DFT results

Task: estimate the r²SCAN result for erbium at the silicon position in 4H-carborundum (space group P6$_3$mc) (+1 charge state with 2 unpaired electrons, at the Si k site of the 4H polytype) (remark: rough, as its electronic state depends on the k-points; sensitive to a small gap between the defect's levels).
Answer: stretching force constant between Er and C (the nearest C) 10.3 eV/Å², stretching force constant between Er and C (the 2nd to 3rd nearest C) 8.8 eV/Å² and stretching force constant between Er and C (the 4th nearest C) 9.4 eV/Å²